DFT (r2SCAN) predicts that an O atom (bonded to 1 In and 2 Ga; 3.27 Å from the defect) at an O vacancy holding one H (charge -1; as H on metal; the missing O was bonded to 2 In and 1 Zn; nearest metals In at 1.8 Å, In at 1.8 Å, Zn at 2.0 Å, Ga at 3.0 Å and Ga at 3.4 Å) in amorphous InGaZnO4 (cooled at 3 K/ps) (remark: such values missed their lab check; a learned potential made the glass; metals trap two of the electrons, and in HSE06 such forms are almost never as stable as charge +1) has a NQCC C_Q for ¹⁷O of 5.25 MHz and a quadrupolar asymmetry of 0.79.